a-Ga-Zn-O (cation ratio Ga:Zn = 1:2), Zn atom (bonded to 4 O; 3.50 Å from the defect) at interstitial H (charge -1; as a hydroxyl; nearest metals Zn at 2.5 Å, Ga at 2.5 Å, Zn at 2.6 Å, Ga at 2.7 Å and Zn at 2.8 Å) by LAK on r2SCAN geometries (remark: such values missed their lab check; a learned potential made the glass; it may ionize in a larger cell; metals trap two of the electrons, and in HSE06 such forms are almost never as stable as charge +1) → ⁶⁷Zn NMR quadrupolar coupling parameter C_Q 18.3 MHz
a-Ga-Zn-O (cation ratio Ga:Zn = 1:5), Zn atom (bonded to 4 O; 3.93 Å from the defect) at interstitial H (charge +1; as a hydroxyl; nearest metals Zn at 2.4 Å, Zn at 2.5 Å, Zn at 2.6 Å, Zn at 2.8 Å and Zn at 2.8 Å) by LAK on r2SCAN geometries (remark: such values missed their lab check; a learned potential made the glass) → ⁶⁷Zn NMR quadrupolar coupling parameter C_Q 23.2 MHz